First-principles data

When a vacancy of Hf next to interstitial H in monoclinic HfO2 (space group P21/c) (net spin 1 μB at charge -2 and 0 μB at charge -3) is calculated with DD-r2SCAN (remark: one charge is never the lowest (negative U); such values missed their lab check), the relaxation energy in charge state -2, from the equilibrium geometry of charge state -3 is 1.36 eV, the Huang–Rhys factor S for relaxation in charge state -2 from the geometry of charge state -3 is 36, the effective vibrational energy ħΩ of the charge -2 state along the -2/-3 configuration coordinate is 33 meV, the relaxation energy in charge state -3, from the equilibrium geometry of charge state -2 is 1.72 eV, the Huang–Rhys factor S for relaxation in charge state -3 from the geometry of charge state -2 is 45 and the effective vibrational energy ħΩ of the charge -3 state along the -2/-3 configuration coordinate is 35 meV.
We ran RPBE on rescaled rev-vdW-DF2 geometries on outward diffusion of Cl at the Cu(100) surface (1.7 Cl atoms/nm², from its most stable site 2.15 to 4.3 Å deep to that on the surface) (remark: not checked against measurements; metastable, as a structure with a displaced host atom lies over 1 eV lower; a lower route may have been missed; the saddle leads to a state with a displaced host atom) and found that its overall activation barrier Ea (not ZPE-corrected) is 0.08 eV.
When a C atom (in C2H3O2; bonded to 2 O and C) of reacted acetic acid (split into C2H3O2 (on Zr) and H (on O)) on (001)-oriented monoclinic ZrO2 after surface hydroxylation (7.5 × 10¹⁴ OH/cm² in bridging sites) (adsorption density 0.93 nm⁻²) is calculated with r2SCAN ΔSCF on r2SCAN+rVV10 geometries (remark: its lab check passed, but had no case like this; other products may be lower; less sure, as electrons probably drifted into a level that the hole pulls down), the C 1s core-level binding energy (CLBE, from the surface's pre-adsorption vacuum level, aligned to one measured peak) is 293.48 eV.
We ran HSE06 on the S–C complex (S_O–C_Si) in low quartz (SiO2) (charge -1, spin 1/2, about C1 symmetry, nucleus: O with 1 C at 1.33 Å and 1 Si at 1.60 Å, 1.33 Å from the atom with the most spin) (remark: a lower, rearranged state exists) and found that its Np↑ − Np↓ in the atom's PAW sphere is 0.052 electrons.
When the band of the C-H stretch of CH3 bonded to Si (the lower in wavenumber of 2 such; one mode per cell) at the reacting site after the step SiMe3* → SiMe2* + Me* (earlier: SiMe3(NMe2) dissociates at its bond to NMe2) on Ru(0001) (clean) (1.0 nm² supercell) is calculated with r2SCAN+rVV10 (remark: the product may have lower forms), the average interatomic distance in the bonds that stretch is 1.116 Å and the Cartesian IFC between the bonded atoms in the bond direction is 23.9 eV/Å².
When the reaction Si-O + HCl → Si-Cl + H-O of one molecule with one Si-O bond in amorphous SiOCN with 11% H (modelled as Si40O40N18C10H14) (at one 1.6 Å bond picked as typical, with the attacked Si bonded to 4 O, and the leaving O to 2 Si at an angle of 142° to the bond) is calculated with r2SCAN on r2SCAN+rVV10 geometries (remark: the same calculation in r2SCAN+rVV10 missed its lab check on reaction energies; the glass is a bond-switching model; the attacked bond doesn't fully break), the ΔE_rxn (vs. free molecule + empty glass, negative = favourable) is 1.83 eV.
When a Ga atom (bonded to 5 O at 1.86 to 2.05 Å) in amorphous Ga2O3 (defect-free, quenched sample 7) is calculated with r2SCAN with semicore states (remark: such values missed their lab check; a learned potential made the glass), the ⁷¹Ga quadrupole coupling constant (C_Q) is -14.8 MHz.
When a Pt substitutional on Zn (Pt_Zn) in wurtzite ZnO (space group P63mc, no. 186) (ground-state configuration in each charge state) is calculated with DD-r2SCAN (remark: the spin is unsure; not checked against measurements), the lowest principal value of the defect elastic dipole, q = +2, Fermi energy at the valence-band maximum (expansion positive) is 7.7 eV, the second-largest principal value of the elastic dipole tensor Pij at q = +2 with the Fermi level at the valence band edge (positive sign for expansion) is 15.1 eV and the highest principal component of the elastic dipole tensor, P_max (charge state +2, Fermi level at the valence band maximum, positive for expansion of the host) is 15.1 eV.
We ran PBEsol on r2SCAN geometries on an extra Ta atom in hydrogenated amorphous silicon nitride (SiN:H) with 20% H (charge +1, Fermi level at mid-gap, mean over cells' lowest sites) (remark: not checked against measurements; the glass is a bond-switching model; the glass settled further in some cells) and found that its solution energy referenced to bulk Ta is 1.78 eV and its solution energy with a gas-phase Ta atom as reference is -7.15 eV.
When the BCl3 + PH3 → BCl2PH2 + HCl TS (protolysis, gas phase) (S = 0 pathway) is calculated with ωB97X-D3(BJ), the bond-forming H···Cl distance is 1.54 Å and the Mayer bond order (MBO) of the H–Cl bond being formed is 0.49.
When the gas-phase oxygen atom transfer (OAT) reaction of RuH2(PF3)3 with N2O forming RuH2(O)(PF3)3 and N2 is calculated with r2SCAN-D4//ωB97X-D3(BJ) (remark: the same calculation in ωB97M-V missed its lab check on activation energies; a far lower saddle may exist), the ΔH‡(298 K) relative to separated reactants on the singlet surface is 109.6 kJ mol⁻¹.
We ran r2SCAN on r2SCAN+rVV10 geometries on an isolated slab with 6 metal-atom layers built from bulk ferroelectric Pca21 Hf0.5Zr0.5O2 in the (111) orientation (polar axis c, Hf and Zr in alternate planes, with 1 × (OH⁻ added on the positive face and H⁺ added on the negative face), doped with 1 Sr for Hf and 1 O vacancy per 45 Å² cell, dopants in the outermost cation layer at the polarization's positive face) (remark: the same calculation in r2SCAN+rVV10 missed its lab check; includes a lasting rearrangement of the host; the doped film is only metastable with the dopants in the middle; includes a rearrangement of a face with the dopants in the middle) and found that its energy of segregation from the centre of the film (negative if favourable) is -2.790 eV per Sr.
We ran PBEsol on the band of the scissor of GeH2 bonded to Ge and Si (one mode per cell) at the reacting site after the step Ge2H6(g) → Ge2H5* + H* (at two bonded surface atoms (bare Si and bare Si)) on H/Si(110) (H-capped everywhere but the reacting site) (1.3 nm² supercell) (remark: the product may have lower forms) and found that its harmonic frequency is 808 cm^-1.
We ran HSE06 on r2SCAN geometries on an extra Ca atom in amorphous La2O3 (charge +2, Fermi level at mid-gap, mean over cells' lowest sites) (remark: not checked against measurements; a learned potential made the glass; the glass settled further in some cells) and found that its solution energy with a gas-phase Ca atom as reference is -5.58 eV.
We ran r2SCAN on the Ga–As complex (Ga_As–As_Ga) in zinc blende GaAs (space group F-43m, no. 216) (charge 0, atom: As with 4 Ga at 2.44 to 2.49 Å, 3.9 Å from the defect) and found that its ground-state partial charge on arsenic from Bader analysis is -0.67 e and its shift in the QTAIM atomic charge of As from its value in the defect-free crystal is 0.00 e.
We ran RPBE//rev-vdW-DF2 on HCOO coadsorbed with acac on Ir(111) (acac preadsorbed at 1.9 nm⁻²) (1.61 nm² cell, acac: acetylacetonate) (remark: the same calculation in rev-vdW-DF2 missed its lab check on clean surfaces) and found that its ΔEf (vs. H2O(g), CH4(g), H2(g)) is 2.10 eV.
We ran r2SCAN+rVV10//rev-vdW-DF2 on the reaction Cu(P(CH3)3)(Cp)* → Cu(Cp)* + P(CH3)3* on Al-terminated θ-CuAl2(001) precovered with 6.0 C2H5 per nm² (1.83 nm² surface supercell) (remark: the same calculation in rev-vdW-DF2 missed its lab check on clean surfaces' barriers; the surface itself rearranges; it may split as it lands; the layer rearranges into a higher form than its reference, and a lower one may exist; the search may have missed a lower arrangement of the layer; getting through the layer probably has a higher barrier) and found that its reaction barrier measured from the adsorbed reactant is 1.65 eV.
When a Zn atom (neighbours O at 1.93, 1.94, 2.00 and 2.00 Å; nearest metal Ga at 3.00 Å) in amorphous indium gallium zinc oxide with an atomic ratio of In:Ga:Zn = 1:4:1 (defect-free quenched configuration #4) is calculated with r2SCAN (remark: not checked against measurements; a learned potential made the glass), the ΔEB(Zn 1s, initial state) with respect to the pristine-film Zn average is -0.32 eV.
When InGaZnO4 (R3m) with B on 6.25% of the Zn sites (7.7×10²⁰ cm⁻³) (crystal with Ga and Zn in separate layers, periodic array of neutral dopants, at the undoped r2SCAN lattice, site symmetry m, no spin-orbit coupling) is calculated with LAK on r2SCAN geometries (remark: not checked against measurements; another form is close in energy, and other methods may prefer it), the M_rms·V_cell for dopant scattering of electrons (q = 0.60 Å⁻¹, states 1.09 eV from Ec) is 13 eV Å³.
When a vacancy on the Ga site near the interface of Al2O3 and As-terminated In0.5Ga0.5As (001) (2.4 Å from interface 2 on the In0.5Ga0.5As side, lower As-terminated In0.5Ga0.5As (001) abutting Al2O3, 4×As coordination) is calculated with HISS (remark: one site in one model; the defect moves or rebonds away from this site; not converged with the cell's size; the same calculation in HSE06 missed its lab check), the thermodynamic charge-state transition energy (+3/+1) from the valence band top of In0.5Ga0.5As is 0.15 eV.
When vacancy-mediated migration of Ta in AlOs (space group Pm-3m, no. 221) (substitutional on the Al site, paired with V_Al) is calculated with r2SCAN (remark: not checked against measurements; in the lowest pair an atom of Os has filled the Al vacancy and left its own site empty), the solute–vacancy binding enthalpy at 0 K (positive when the pair is bound) is -0.02 eV.
When F + Ta(CH3O)5 → HF + Ta(CH3O)4(HCHO) (abstraction, gas phase) is calculated with transition-state theory with Eckart tunneling on r2SCAN-D4//ωB97X-D3(BJ) (remark: not checked against measurements; in ωB97M-V at 300 °C it's limited by collisions, so only an upper bound; overstated, as the saddle lies below the reactants), the log10 of the bimolecular rate constant in cm³/(molecule·s) at 100 °C (high-pressure limit) is -9.3, the log10 of the bimolecular rate constant in cm³/(molecule·s) at 200 °C (high-pressure limit) is -9.2, the log10 of the bimolecular rate constant in cm³/(molecule·s) at 300 °C (high-pressure limit) is -9.2 and the log10 of the bimolecular rate constant in cm³/(molecule·s) at 400 °C (high-pressure limit) is -9.2.
We ran RPBE on r2SCAN+rVV10 geometries on a shorted metal-ferroelectric-metal structure of Pca2_1 Hf0.5Zr0.5O2(001) with W(110) as top and bottom electrodes (8 cation planes thick, ordered alloy, bcc W strained to fit the film, abrupt single-domain model, polarization counted from cubic fluorite, with Zr in place of all the outermost cations at its top interface, polarized toward the top interface) (remark: the same calculation in HSE06 missed its lab check) and found that its electron barrier height for polarization directed away from the interface is 1.38 eV, its electron barrier Φe at the interface with positive bound polarization charge is 1.91 eV, its hole Schottky barrier height with polarization pointing away from the interface is 2.78 eV and its Schottky barrier for holes ΦBp (P toward the contact) is 2.26 eV.
We ran HSE06 on a Ru interstitial defect (Ru_i) in Al2MgO4 spinel (space group Fd-3m, no. 227) (remark: a lower state may be missing; the guest may have taken a host atom's site; less sure for a partly filled d or f shell; the host's gap may be too narrow; this method missed its lab check) and found that its (4+/3+) level relative to the valence band maximum is 1.33 eV and its (4+/3+) level's depth below the conduction band minimum is 5.85 eV.
We ran LDA on a parallel bilayer of GaS sliding from AbbA BccB to AbbA CaaC stacking (at -4% biaxial strain, sites lettered from the bottom, anions in capitals) (remark: the same calculation in r2SCAN+rVV10 missed its lab check) and found that its shear domain wall width (Frenkel-Kontorova model) is 4.98 nm.
We ran PBEsol ΔSCF on r2SCAN+rVV10 geometries on an O atom (bonded to C, and to 3 Co of the surface) of intact adsorbed acetone on Co(0001) (clean surface) (adsorption density 1.19 nm⁻²) (remark: not checked against measurements) and found that its core-level O 1s binding-energy shift (relative to O bonded to C in gaseous acetone, after adding the adsorbate-free surface's work function) is -1.12 eV.
When gaseous MnI3 (name: manganese triiodide) is calculated with G0W0@ωB97X-D3(BJ)//ωB97X-D3(BJ) (remark: not checked against measurements; spin-contaminated), the binding energy of the occupied level numbered 13 from the HOMO, degenerate sets counted once is 11.7 eV, the binding energy of the occupied level numbered 14 from the HOMO, degenerate sets counted once is 12.1 eV, the binding energy of the occupied level numbered 15 from the HOMO, degenerate sets counted once is 12.9 eV, the binding energy of the occupied level numbered 16 from the HOMO, degenerate sets counted once is 13.6 eV, the binding energy of the occupied level numbered 17 from the HOMO, degenerate sets counted once is 13.6 eV and the binding energy of the occupied level numbered 18 from the HOMO, degenerate sets counted once is 20.4 eV.
We ran r2SCAN on an O atom (bonded to 3 Ga; 3.36 Å from the defect) at an O vacancy holding one H (charge -1; as H on metal; the missing O was bonded to 3 Ga; nearest metals Ga at 1.8 Å, Ga at 1.8 Å, Ga at 1.9 Å, Zn at 3.6 Å and Ga at 3.6 Å) in amorphous Ga-Zn oxide (Ga:Zn = 5:1) (remark: not checked against measurements; a learned potential made the glass; metals trap two of the electrons; without the cell's charged background, about 0.2 eV higher per unit of positive charge; with the core hole its sign may differ) and found that its ΔEB(O 1s, initial state) with respect to the pristine-film O average is -0.40 eV and its initial-state contribution to the O 1s binding energy shift, referenced to the same atom with no defect present is -0.41 eV.
When a C atom (bonded to 3 H and Si; one of 3 alike) of intact adsorbed SiMe3Cl on bare hexagonal La2O3(0001) (coverage 0.83 per nm²) is calculated with r2SCAN on r2SCAN+rVV10 geometries (remark: at best metastable, as a reacted form is lower), the Bader effective charge of carbon in the ground state is -0.72 e and the highest minus lowest initial-state C 1s core-level shift (CLS) among like atoms is 0.11 eV.
We ran HISS on an O vacancy with added NH near the interface of nitrided SiO2 on the polar faces of 4H-SiC (0.9 Å past interface 1 into nitrided amorphous SiO2 on the 4H-SiC(0001) Si face) (remark: one site in one model; the passivant doesn't stay bonded at the defect; includes a wider rearrangement of the stack; the same calculation in HSE06 missed its lab check) and found that its thermodynamic transition level ε(0/-2) relative to the 4H-SiC valence band maximum is 3.58 eV.
When a Pt substitutional on Y (Pt_Y) in Al3YN4 (space group Cm, no. 8) (ordered alloy, elemental reference states for all atomic chemical potentials) is calculated with HSE06 (remark: a hybrid suits this metal reservoir poorly; not checked against measurements), the formation energy ΔEf with the Fermi level at the center of the bandgap is 5.40 eV, the lowest-formation-energy charge state at midgap is 0.00 e, the defect formation energy at the valence band maximum (q = +2) is 3.47 eV, the defect formation energy at the valence band maximum (q = +1) is 3.98 eV, the defect formation energy at the valence band maximum (q = 0) is 5.40 eV and the defect formation energy at the valence band maximum (q = -1) is 7.43 eV.
We ran transition-state theory with Eckart tunneling on PBE0-D3(BJ)//ωB97X-D3(BJ) on the gas-phase ligand exchange Rh(Me-amd)(CO)2 + AlCl3 → RhCl(CO)2 + Al(Me-amd)Cl2 (Me-amd: N,N'-dimethylacetamidinate) (remark: not checked against measurements; in ωB97M-V at 300 °C it's limited by collisions, so only an upper bound; overstated, as the saddle lies below the reactants; the pair may be trapped as a complex) and found that its log10 of the bimolecular rate constant in cm³/(molecule·s) at 100 °C (high-pressure limit) is -9.6, its log10 of the bimolecular rate constant in cm³/(molecule·s) at 200 °C (high-pressure limit) is -9.6, its log10 of the bimolecular rate constant in cm³/(molecule·s) at 300 °C (high-pressure limit) is -9.5 and its log10 of the bimolecular rate constant in cm³/(molecule·s) at 400 °C (high-pressure limit) is -9.5.